Simulation summary

At the rev-vdW-DF2 level, Ru(10-15) with adsorbed CH$_{3}$CHO shows a shortest adsorbate-to-substrate C–Ru bond distance of 2.18 Å, a shortest adsorbate-to-substrate H–Ru bond distance of 1.89 Å, a shortest adsorbate-to-substrate O–Ru bond distance of 1.95 Å, a largest C-H bond length inside the adsorbate of 1.19 Å, a C-C bond length of the adsorbed species of 1.49 Å and a length of the C–O bond in the adsorbed state of 1.36 Å.